Calculated properties

Task: estimate the DFT-r2SCAN result for MgCsF3 (Pm-3m, cubic).
Answer: mean atomic volume 14.8 Å³ per atom

Q: What does MACE-MPA-0 (machine-learned potential) give for Al4InAs4Sb (Imm2, orthorhombic) (uniaxially strained by +2.4% along [100])?
A: The mean atomic volume is 25.9 Å³ per atom.